DFT results

r²SCAN+rVV10 predicts that a surface Ta atom (bonded to 10 Ta, and to Cl and Si of the adsorbate; 0.1 Å above the adsorbate-free surface's top heavy atom) beside the adsorbed product of the step SiH2Cl* → SiH2* + Cl* (earlier: SiH2Cl2 dissociates at its bond to Cl) on bare Ta(110) (coverage 0.81 per nm²) (remark: the product may have lower forms) has a shortest Ta-Ta bond distance of 2.81 Å, a length of the longest tantalum–tantalum bond of 3.44 Å, a Ta–Cl bond length to the adsorbate of 2.53 Å and a Ta–Si bond length to the adsorbate of 2.69 Å.